DFT results

crystal; case; functional; remark; PAW-sphere p spin population of the atom [electrons]
wurtzite AlN; Ni substituting for Al (Ni_Al), charge +1, spin 1, about C3v symmetry, nucleus: N with 4 Al at 1.89 to 1.90 Å, 4.76 Å from the atom with the most spin, mean of 3 alike; DFT-HSE06; may be spin-contaminated; -0.018